Computed values

formula, symmetry, theory, V/N [Å³ per atom]
Ga2 O6 Sr3, No. 161, HSEsol, 15.6
Hf2TcGa2, P4/mbm, r²SCAN, 17.1
NbNi5Cu2, I4/mmm, r²SCAN, 11.5
Hg4 S1 Te3, No. 115, r2SCAN+rVV10, 32.3